First-principles data

IrMg₂Ge₂ [C2/m] by DFT-r2SCAN → field gradient Vzz (Ir) -15.3 ×10²¹ V/m², field gradient's asymmetry (Ir) 0.50, quadrupole coupling size (Ir) 301 MHz, highest NQR line (Ir) 157 MHz
amorphous Nb2Si2O9 on Ge by r2SCAN with hybrid band edges (remark: a learned potential made the glass; this method failed its lab check) → electron barrier 1.228 eV
Al₈SbAs₇ [F-43m], antimony antisite on the aluminum site, site 16e at 0.62 0.62 0.62 by DD-RSH-CAM (remark: further charges may be stable) → zero phonon line (electron capture at charge +2) 1.10 eV, relaxation energy (electron capture at charge +2) 0.21 eV, mean phonon energy (electron capture at charge +2) 31 meV, emission peak if radiative (electron capture at charge +2) 0.88 eV, emission width at 300 K (electron capture at charge +2) 0.26 eV
Co₉MgY₂ [R3m] by DFT-r2SCAN → spin polarisation at Fermi level -44 %
Zr2IrSi2 [C2/m], 193Ir Mössbauer spectrum by DFT-r2SCAN → quadrupole splitting (Ir) 2.06 mm/s, field gradient Vzz (Ir) 12.5 ×10²¹ V/m², field gradient's asymmetry (Ir) 0.66
Nb₂SrO₆ [P2₁/c], chlorine-for-oxygen substitution, site 4e at 0.25 0.14 0.37, in the growth that favours it most by r2SCAN with HSE06 band edges (remark: further charges may be stable) → formation energy with Fermi level at valence band top (charge +1) -2.19 eV, formation energy with Fermi level at valence band top (charge 0) 2.02 eV
BaSr3Ir [Pmn21] by r2SCAN+rVV10 → quadrupole coupling size (Ir) 229 MHz, highest NQR line (Ir) 116 MHz
LiPbC₂O₆ [R-3] by r2SCAN shifted to the HSE06 gap → calculated onset above band gap 0.31 eV, onset of direct absorption at 10 per μm 1.21 eV, efficiency of an ideal solar cell 0.5 μm thick by direct absorption 15.0 %